First-principles data

When ordered Mg₀.₂₅Hg₀.₇₅S (P4̄3m) is calculated with MACE-MPA-0 (machine-learned potential), the Voigt–Reuss–Hill shear modulus is 16.16 GPa, the aggregate Young's modulus Y (VRH) is 43.75 GPa, the single-crystal elastic constant C11 is 60.78 GPa, the single-crystal elastic constant C12 is 44.47 GPa, the single-crystal elastic constant C44 is 25.47 GPa and the VRH Poisson's ratio is 0.354.
We ran HSE06+D3 on C₆H₈O₄ (P1) (+3.6% biaxial strain in the (010) plane) and found that its distance from oxygen to the furthest atom in its first coordination sphere is 1.436 Å.
We ran HSE06 on CuO₂Pt (P2/m) and found that its theoretical energy gap is 1.03 eV.
When C4H12CdI2N4O4 (Fdd2) is calculated with rVV10, the E_f is -0.60 eV/atom.
We ran MACE-MPA-0 (machine-learned potential) on Hg₃SSe₂ (P3m1) (-2% uniaxial strain along [0001]) and found that its atomic volume is 29.5 Å³ per atom.
We ran HSE06 on AlBGaSb₃ (Cm) and found that its electron effective mass m* is 0.22 m₀.
When Ti4Mn3Pd (P4/mmm) is calculated with SevenNet-l3i5 (machine-learned potential), the frequency of the lowest Γ-point optical mode (negative values denote imaginary frequencies) is 105.1 cm⁻¹.
We ran r2SCAN on Co₃In₂ (P3̄m1) and found that its near-Fermi-level density of states (DOS, window half-width ≈ 0.2 eV) is 0.765 states/eV per atom, its spin polarization near E_F is -60.61 %, its Voigt–Reuss–Hill shear modulus is 46.78 GPa, its aggregate Young's modulus Y (VRH) is 123.1 GPa, its single-crystal elastic constant C11 is 167.4 GPa and its single-crystal elastic constant C12 is 99.04 GPa.
When BaSrO4 (C2/m) is calculated with GW (G₀W₀@HSE06), the absorption edge at α = 10 μm⁻¹ is 6.925 eV, the R at 589 nm is 7.579 %, the real refractive index (589 nm) is 1.760, the 589 nm extinction coefficient is 0.000, the real refractive index (193 nm) is 2.036 and the 193 nm extinction coefficient is 0.036.
When KRb3Li4Te4 (I4mm) (-1.5% biaxial strain in the (001) plane) is calculated with HSE06, the unit-cell edge length a is 6.849 Å, the c-axis lattice parameter is 16.05 Å, the D_calc is 3.679 g/cc, the nearest-neighbor distance averaged over all atoms is 3.105 Å, the shortest center-to-vertex distance in the Rb coordination polyhedron is 3.622 Å and the distance from rubidium to the furthest atom in its first coordination sphere is 3.801 Å.
When AuCs₂H₅ (I4mm) (-3% biaxial strain in the (001) plane, other dimensions held) is calculated with HSE06, the theoretical energy gap is 2.21 eV.
We ran PBEsol+DMFT on Ba₂FeO₆Ru (P4/mmm) (P4/mmm order with 67% unlike pairs) and found that its largest lasting magnetic moment of any d shell in the paramagnetic regime is 4.371 μ_B and its max. instantaneous d moment is 4.447 μ_B.
We ran r2SCAN on C₂In₂Sc₃Zr (P3̄m1) and found that its E_f is -0.75 eV/atom.
We ran MACE-MPA-0+D3(BJ) (machine-learned potential) on ordered Cd₀.₅Hg₀.₅S₀.₂₅Te₀.₇₅ (P3m1) and found that its single-crystal elastic constant C44 is 8.92 GPa, its VRH Poisson's ratio is 0.372, its speed of sound (longitudinal, polycrystalline) is 2.929 km/s, its polycrystalline shear wave velocity is 1.323 km/s and its Debye temperature (elastic) is 138.7 K.
When SnSi5Ge6 (C222) is calculated with PBEsol, the electron effective mass m* is 0.27 m₀.
When RbCaH3 (Pm-3m) (+2.4% biaxial strain in the (001) plane, other dimensions held) is calculated with PET-OMat-S (machine-learned potential), the E_strained − E_unstrained is 3.907 meV per atom and the mean in-plane normal stress in the tension-positive convention is 1.289 GPa.